Simulation summary

[an estimate of the branch point (r2SCAN+rVV10)] tetragonal CdAs2 (space group I4122, no. 98): height of the branch point above the valence-band top = 0.35 eV
[an estimate of the branch point (r2SCAN+rVV10)] TeO3 (space group Cmcm): height of the branch point above the valence-band top = 2.98 eV
[an estimate of the branch point (r2SCAN+rVV10)] orthorhombic ordered InBr0.5Cl0.5 (space group Amm2, no. 38): height of the branch point above the valence-band top = -0.02 eV
[an estimate of the branch point (r2SCAN)] triclinic PbHg3CdZn4Sn3O16 (space group P1, no. 1): height of the branch point above the valence-band top = 2.28 eV
[an estimate of the branch point (r2SCAN+rVV10)] rhombohedral Hg7CdInGa15O32 (space group R3m, no. 160): height of the branch point above the valence-band top = 2.52 eV